V_O defect in the interface region of a-HfO2 on a-In3GaZn2O8, within a-HfO2, 5.5 Å beyond interface 2, first shell of 3 Hf / HISS (remark: one site in one model; one charge is only metastable; not converged with the cell's size; a lower structure may be missing; the same calculation in HSE06 missed its lab check) / trap energy ET − EV for the +2/0 transition, with respect to the a-In3GaZn2O8 valence band: 4.79 eV
V_In with added H near the a-Al2O3/a-In3GaZn2O8 interface, z = 2.3 Å into amorphous In3GaZn2O8, with z = 0 at interface 1 / HISS (remark: one site in one model; the passivant doesn't stay bonded at the defect; the same calculation in HSE06 missed its lab check) / trap energy ET − EV for the +1/0 transition, with respect to the a-In3GaZn2O8 valence band: 1.70 eV